Computed values

CsFe$_{2}$S$_{3}$ [Cmcm] (at a temperature of 300 K) was studied in r2SCAN+rVV10, where its lattice thermal conductivity (κ$_{l}$) along [100] equals 1.0 W/m-K, its lattice contribution to the b-axis thermal conductivity equals 0.72 W/m-K and its lattice thermal conductivity along [001] equals 4.8 W/m-K. Within r2SCAN, ZnMoN2 [P63/mmc] (at 600 K) is found to have a lattice thermal conductivity (κ$_{l}$) along [100] of 8.4 W/m-K, a lattice contribution to the b-axis thermal conductivity of 8.4 W/m-K and a lattice thermal conductivity along [001] of 3.0 W/m-K. RuP$_{2}$O$_{7}$ [P$\bar{1}$] (at a temperature of 300 K) was studied in r2SCAN, where its lattice thermal conductivity (κ$_{l}$) along [100] equals 10 W/m-K, its lattice contribution to the b-axis thermal conductivity equals 8.5 W/m-K and its lattice thermal conductivity along [001] equals 7.1 W/m-K. Within r2SCAN+rVV10, GaAsSeS3 [P1] (at 300 K) is found to have a lattice heat conductivity of 4.1 W/m-K, a lattice thermal conductivity κ$_{pure}$ of isotopically pure material of 4.1 W/m-K, a lattice thermal conductivity κ$_{L}$ for 100 nm grains of 2.7 W/m-K, a lattice thermal diffusivity α$_{L}$ of 2.6 mm²/s, a C$_{V}$/V of 1.54 MJ/(m³ K) and a heat-capacity-weighted anharmonic phonon linewidth as a percentage of frequency of 1.1. RbLaSe$_{2}$ [R$\bar{3}$m] (at a temperature of 300 K) was studied in r2SCAN+rVV10, where its lattice thermal conductivity (κ$_{l}$) along [100] equals 3.7 W/m-K, its lattice contribution to the b-axis thermal conductivity equals 3.7 W/m-K and its lattice thermal conductivity along [001] equals 1.9 W/m-K. Within r2SCAN, AcOBr [P4/nmm] (at a temperature of 300 K) is found to have a lattice heat conductivity of 5.0 W/m-K, a lattice thermal conductivity κ$_{pure}$ of isotopically pure material of 5.0 W/m-K, a lattice thermal conductivity κ$_{L}$ for 100 nm grains of 3.9 W/m-K, a lattice thermal diffusivity α$_{L}$ of 3.1 mm²/s, a C$_{V}$/V of 1.61 MJ/(m³ K) and a heat-capacity-weighted anharmonic phonon linewidth as a percentage of frequency of 1.2. Within r2SCAN+U, Ba$_{4}$Co$_{6}$F$_{19}$ [C2] (at a temperature of 300 K) is found to have a lattice thermal conductivity (κ$_{l}$) along [100] of 2.0 W/m-K, a lattice contribution to the b-axis thermal conductivity of 1.7 W/m-K and a lattice thermal conductivity along [001] of 2.0 W/m-K. Within r2SCAN, ferroelectric orthorhombic ZrO$_{2}$ (at a temperature of 300 K) is found to have a lattice thermal conductivity (κ$_{l}$) along [100] of 8.2 W/m-K, a lattice contribution to the b-axis thermal conductivity of 7.8 W/m-K and a lattice thermal conductivity along [001] of 9.7 W/m-K. Experimentally, ZrO2 (cubic fluorite, Fm-3m) has a thermal conductivity of 2.09 W/(m K). Experimentally, ZrO2 (phase not stated) has a thermal conductivity of 0.0195 W/(cm K) (ceramic, 298 K).